Ag₅Hg(001) surface (Cmmm, No. 65)
functional: r2SCAN+rVV10
surface energy: 1.2 J/m^2

Rb₂Te₃ (Pnma, No. 62)
functional: r2SCAN+rVV10
ρ: 4.60 g/cm^3
decomposition energy (negative if stable): -22 meV atom⁻¹
energy of cohesion: 2.71 eV atom⁻¹